| formula | symmetry | system | method | computed electronic band gap [eV] | experiment |
|---|---|---|---|---|---|
| ScTa5 | P-62m | at 1 GPa | optPBE-vdW | 0.00 | - |
| SrMg6Zn4 | P-6m2, no. 187 | - | HSE06 hybrid DFT | 0.00 | - |
| Al5N3As2 | R3m, no. 160 | - | DFT-LDA | 0.00 | - |
| C2H6Zn | P21/c, no. 14 | - | revM06 | 6.98 | - |
| Mn3Ir4Ga | Pmmm | -1.6% biaxial strain in the (001) plane | PBEsol+DMFT | 0.00 | - |
| LaRhSi2 | Cmcm | - | DFT-LDA | 0.00 | band gap 0 eV (oC16 (CeNiSi2 type), a metal, no gap) |
| MgCdCoAs2O8 | P1 | -0.8% biaxial strain in the (001) plane | r2SCAN meta-GGA | 1.34 | - |
| Li4Ag3 | I4/mmm, no. 139 | - | r2SCAN meta-GGA | 0.00 | - |